Computed values

A C atom (in C2H5; bonded to 3 H and C) of reacted AlEt3 (split into C4H10Al (on Ge) and C2H5 (on Ge)) on bare Ge(100), with buckled dimers (p(2×2)) (coverage 0.78 per nm²) was studied in PBEsol ΔSCF on r2SCAN+rVV10 geometries (remark: not checked against measurements; other products may be lower), where its C 1s XPS chemical shift vs. C bonded to 3 H and one C in gaseous triethylaluminium equals -1.15 eV. Within r2SCAN, a Zn atom (bonded to 5 O; 3.74 Å from the defect) at interstitial H (charge -1; as a hydroxyl; nearest metals Ga at 2.5 Å, Zn at 2.5 Å, Zn at 2.6 Å, Ga at 2.7 Å and In at 2.9 Å) in amorphous oxide with a metal composition of In:Ga:Zn = 1:3:2 (remark: such values missed their lab check; a learned potential made the glass; metals trap two of the electrons, and in HSE06 such forms are almost never as stable as charge +1; includes a lasting rearrangement of the glass) is found to have a ⁶⁷Zn quadrupolar coupling constant C_Q of -23.5 MHz and an EFG asymmetry parameter η of 0.48. Within HSE06, a complex of substitutional B and Ni in an interstitial position in silicon (charge 0, spin 1/2, about Cs symmetry, nucleus: Si with 4 Si at 2.36 to 2.38 Å, 2.93 Å from the atom with the most spin, mean of 2 alike) is found to have a net unpaired spin inside the atomic Voronoi polyhedron of 0.002 electrons, a s-orbital spin population in the atom's PAW sphere of 0.001 electrons and a site-projected net spin of p character (PAW sphere) of 0.001 electrons. The rearranged defect that began as C on Rh's site in RhSi [Pnma] was studied in RPBE (remark: not checked against measurements; a host atom left its site as it relaxed), where its ΔEf relative to the most stable C site (Rh-rich limit set by E_f = 0 for a native defect) equals 3.26 eV, its ΔEf relative to the most stable C site (Si-rich limit set by E_f = 0 for a native defect) equals 0.00 eV and its formation energy above that of the most favorable C site, for chemical potentials at the middle of their allowed range equals 0.46 eV. Within rev-vdW-DF2, parallel two-layer GaS with the top layer sliding from BccB to CaaC over an AbbA bottom layer (at -4% biaxial strain, sites lettered from the bottom, anions in capitals) (remark: the same calculation in r2SCAN+rVV10 missed its lab check) is found to have a Frenkel–Kontorova soliton width for a shear wall of 4.86 nm. Within HSE06, Ba incorporated on the Hf sublattice in baddeleyite-type hafnia (charge -1, spin 1/2, about C1 symmetry, nucleus: Ba with 8 O at 2.38 to 3.27 Å, part of the defect, 4.43 Å from the atom with the most spin) (remark: this charge is never the stable one; the isotropic part lacks core polarization) is found to have an isotropic ¹³⁷Ba hyperfine coupling a of 87.9 MHz and an anisotropic ¹³⁷Ba hyperfine parameter b (A∥ = a + 2b) of 28.0 MHz. Within transition-state theory with Eckart tunneling on PBE0-D3(BJ)//ωB97X-D3(BJ), the gas-phase ligand-exchange reaction SiH2I2 + AlI3 → SiHI3 + AlHI2 (remark: not checked against measurements) is found to have a log10 of the high-pressure-limit rate constant (cm³ molecule⁻¹ s⁻¹) at 100 °C of -23.5, a log10 of the high-pressure-limit rate constant (cm³ molecule⁻¹ s⁻¹) at 200 °C of -22.0, a log10 of the high-pressure-limit rate constant (cm³ molecule⁻¹ s⁻¹) at 300 °C of -21.0 and a log10 of the high-pressure-limit rate constant (cm³ molecule⁻¹ s⁻¹) at 400 °C of -20.3. Within PBEsol on HSE06 geometries, a complex of O incorporated on the P sublattice and Si incorporated on the Ga sublattice in gallium(III) phosphide (charge -1, spin 1/2, about C1 symmetry, nucleus: Si with 1 O at 1.60 Å and 3 P at 2.26 to 2.36 Å, part of the defect, 3.74 Å from the atom with the most spin) (remark: this charge is never the stable one; rough, as it's sensitive to the k-mesh; the isotropic part lacks core polarization) is found to have an isotropic hyperfine interaction with the ²⁹Si nucleus of -17.3 MHz and a b(²⁹Si) (A∥ = a + 2b) of -0.43 MHz. Within rev-vdW-DF2, HfSSe(Se-Hf-S)/ZrS2, halfway between AbC AbC and AbC BcA, HfSSe on top and its atoms listed from the bottom (sites lettered from the bottom, anions in capitals, strained to a common lattice) (remark: not checked against measurements) is found to have a potential step (top vacuum minus bottom vacuum) of 66.9 mV. Within HSE06, a complex of O incorporated on the S sublattice and Se incorporated on the S sublattice in 2H-molybdenum disulphide [P63/mmc, #194] (2H polytype, at the measured lattice, charge 0, C1 symmetry, local vibrational mode: the 3rd highest of 4) (remark: may lie within the host's longitudinal optical band) is found to have a wave number within the harmonic approximation of 495 1/cm. the TiI4···CH3CH2OH precursor complex on the gas-phase protolysis pathway to Ti(CH3CH2O)I3 + HI (singlet) was studied in ωB97M-V//ωB97X-D3(BJ) (remark: not checked against measurements), where its enthalpy at 298 K with respect to the infinitely separated reactants equals -49.3 kJ/mol. Within PBEsol on HSE06 geometries, a complex of Be incorporated on the Ga sublattice and the O vacancy in monoclinic gallium(III) oxide (charge 0, spin 1/2, on the Ga site with 4 O at a mean 1.84 Å and the O site with 3 Ga at a mean 1.91 Å, about Cs symmetry, nucleus: O with 4 Ga at 1.87 to 2.11 Å, 2.01 Å from the atom with the most spin, mean of 2 alike) (remark: this charge is never the stable one) is found to have a Fermi contact hyperfine coupling a_iso of ¹⁷O of -50.4 MHz, an A_dip(¹⁷O) (A∥ = A_iso + 2A_dip) of -3.84 MHz, a ¹⁷O NQCC of -2.03 MHz and a net unpaired spin inside the atomic Voronoi polyhedron of 0.037 electrons.